Computed values

H-terminated Si(111) (one H per top Si atom) with 5.2 H per nm² additionally adsorbed, removal of one surface atom as SiH3(g), surface unit cell of 1.15 nm²
functional: r2SCAN+rVV10
remark: not checked against measurements; a rebuilt layer, which a real surface needn't reach; an upper bound
E_removal (easiest site found, any ligands from the surface): 3.03 eV

initially bare Pt(111), after adsorbing 7.5 I per nm², removal of one surface atom as PtI(g), 0.80 nm² cell
functional: r2SCAN+rVV10
remark: not checked against measurements; a rebuilt layer, which a real surface needn't reach; an upper bound
E_removal (easiest site found, any ligands from the surface): 5.05 eV

rearranged form of amorphous SiO2 with F, after adsorbing 2.8 HF per nm², removal of one surface atom as SiF4(g), 1.45 nm² cell
functional: HSE06//r2SCAN+rVV10
remark: not checked against measurements; a rebuilt layer, which a real surface needn't reach; an upper bound; one patch of a glass that a learned potential made
E_removal (easiest site found, any ligands from the surface): 1.26 eV

2×1-reconstructed Si0.5Ge0.5(100) surface, one H on each dimer atom, after it has adsorbed 0.8 HF per nm², removal of one surface atom as SiHF(g), surface unit cell of 1.23 nm²
functional: rev-vdW-DF2//r2SCAN+rVV10
remark: not checked against measurements; a rebuilt layer, which a real surface needn't reach; an upper bound; one random arrangement of the alloy
E_removal (easiest site found, any ligands from the surface): 3.78 eV

Cu(100) slab, initially bare, with Cl surface coverage of 15.8 atoms per square nanometre, removal of one surface atom as Cu(g), surface unit cell of 1.01 nm²
functional: r2SCAN+rVV10
remark: not checked against measurements; a rebuilt layer, which a real surface needn't reach; an upper bound
E_removal (easiest site found, any ligands from the surface): 3.92 eV

AlN(10-10) slab with 6.5 HF per nm² adsorbed on its originally bare surface, removal of one surface atom as AlF3(g), surface unit cell of 0.93 nm²
functional: rev-vdW-DF2//r2SCAN+rVV10
remark: not checked against measurements; an upper bound
E_removal (easiest site found, any ligands from the surface): 7.23 eV

amorphous HfO2, initial OH coverage 6.7 nm⁻², adsorbed HCl amount 6.7 nm⁻², removal of one surface atom as HfCl4(g), surface unit cell of 1.20 nm²
functional: rev-vdW-DF2//r2SCAN+rVV10
remark: not checked against measurements; a rebuilt layer, which a real surface needn't reach; an upper bound; one patch of a glass that a learned potential made
E_removal (easiest site found, any ligands from the surface): 2.59 eV

HBr-adsorbed β-Ga2O3(010) (rearranged, initially clean, 10.2 molecules/nm²), removal of one surface atom as H2O(g), surface unit cell of 1.37 nm²
functional: HSE06//r2SCAN+rVV10
remark: not checked against measurements; a rebuilt layer, which a real surface needn't reach; an upper bound
E_removal (easiest site found, any ligands from the surface): 1.15 eV